Crystal	System	Functional	Remark	Result
amorphous In-Zn-O with In:Zn = 1:2	O atom (bonded to 2 In and 2 Zn at 1.90 to 2.17 Å), melt-quench model no. 4, without defects	HSE06 on r2SCAN geometries	such values missed their lab check; a learned potential made the glass	quadrupole coupling C_Q of ¹⁷O -2.17 MHz
ZnSnO₃ glass	reaction Zn-O + HF → Zn-F + H-O of one molecule with one Zn-O bond, lowest among the bonds of this kind examined	rev-vdW-DF2 on r2SCAN+rVV10 geometries	the same calculation in r2SCAN+rVV10 missed its lab check on reaction energies; a learned potential made the glass; the search is unsure in glasses with a metal; the attacked bond doesn't fully break; includes a lasting rearrangement of the glass	reaction energy (from the free gas and the empty glass, negative if favourable) -1.21 eV
vapor-phase ligand metathesis of TaHBr₄ with AlH₃ giving TaH₂Br₃ and AlH₂Br	-	ωB97M-V//ωB97X-D3(BJ)	not checked against measurements	reaction enthalpy at 298 K -23.9 kJ/mol; Gibbs energy of reaction at 100 °C and 1 bar -31.7 kJ/mol; Gibbs energy of reaction at 200 °C and 1 bar -34.2 kJ/mol; Gibbs energy of reaction at 300 °C and 1 bar -36.6 kJ/mol; Gibbs energy of reaction at 400 °C and 1 bar -39.2 kJ/mol
exit-channel complex of the gas-phase SiF₂(CH₂CH₃)₂ + Zn(C₂H₅)₂ → SiF(CH₂CH₃)₃ + Zn(C₂H₅)F ligand exchange	multiplicity: singlet	ωB97X-D3(BJ)	-	Zn-F distance (bond that the reaction forms) 1.79 Å; Zn-F Mayer bond order (bond that the reaction forms) 0.71